Mo$_3$V$_6$Nb (P2$_1$/m) was studied in r2SCAN meta-GGA, where its number of electrons in occupied 4d states per Nb atom equals 4.5, its normalized first moment of the occupied Nb 4d projected density of states about E$_F$ equals -1.86 eV, its number of electrons in occupied 3d states per V atom equals 3.9, its normalized first moment of the occupied V 3d projected density of states about E$_F$ equals -1.50 eV, its number of electrons in occupied 4d states per Mo atom equals 5.4 and its normalized first moment of the occupied Mo 4d projected density of states about E$_F$ equals -2.16 eV.

C$_6$H$_{10}$AuCl (P4$_1$) was studied in r2SCAN+rVV10, where its occupied Cl 3p band center relative to the valence band maximum equals -2.02 eV.

Within r2SCAN meta-GGA, SnIn$_2$Pt$_3$Ce$_3$ (Amm2) is found to have a tin 5p density of states at the Fermi energy per eV per tin atom of 0.45.

Within r2SCAN meta-GGA, WTa$_3$B$_4$ (Amm2) is found to have a 11 component of the elastic stiffness tensor in Voigt notation of 593 GPa, a 12 component of the elastic stiffness tensor in Voigt notation of 200 GPa, a 13 component of the elastic stiffness tensor in Voigt notation of 165 GPa, a 22 component of the elastic stiffness tensor in Voigt notation of 542 GPa, a 23 component of the elastic stiffness tensor in Voigt notation of 187 GPa and a 33 component of the elastic stiffness tensor in Voigt notation of 597 GPa.

Within r2SCAN meta-GGA, TaNbMo4 (Cmmm) is found to have a bulk modulus B of 247 GPa.

CeCs$_2$Br$_5$ (Pnma) was studied in r2SCAN+U, where its net spin moment equals 0.12 μB/atom.

Ga$_2$Mn$_2$Mg (P4/mbm) was studied in r2SCAN meta-GGA, where its resistivity–mean free path product along the worst axis equals 33.2 ×10⁻¹⁶ Ω m² and its charge-current spin polarization P$_j$ equals 51 %.

Within r2SCAN meta-GGA, RuRhO$_4$ (Cmmm) is found to have a maximum sphere-projected spin moment of 0.38 μ_B.

Rh$_2$MgGe$_2$ (I4/mmm) was studied in r2SCAN meta-GGA, where its avg. Im ε$_{inter}$ for λ from 800 to 2500 nm equals 21.

LaNiRhSi2 (P4/nmm) was studied in r2SCAN meta-GGA, where its lanthanum 5d density of states at the Fermi energy per eV per lanthanum atom equals 0.55, its lanthanum 4f density of states at the Fermi energy per eV per lanthanum atom equals 0.051, its nickel 3d density of states at the Fermi energy per eV per nickel atom equals 0.27, its rhodium 4d density of states at the Fermi energy per eV per rhodium atom equals 0.25 and its silicon 3p density of states at the Fermi energy per eV per silicon atom equals 0.25.

Within r2SCAN meta-GGA, NiCuBi2 (P-3m1) is found to have a principal component of the electric field gradient at the nickel site of -2.08 ×10²¹ V/m², an EFG asymmetry parameter η at the Ni site of 0.00, an absolute value of the nuclear quadrupole coupling constant of nickel of 8.16 MHz, a highest ν$_{NQR}$(Ni) of 4.08 MHz, a principal component of the electric field gradient at the copper site of -4.12 ×10²¹ V/m² and an EFG asymmetry parameter η at the Cu site of 0.00.

Within r2SCAN with spin–orbit coupling, AuLiI$_4$ (P2$_1$/c) is found to have a VB spin splitting of 0.00 meV, a valence-band spin-splitting strength α$_v$ of 0.00 eV Å, a conduction-band spin splitting of 0.00 meV and a spin-splitting strength α in the conduction band of 0.00 eV Å.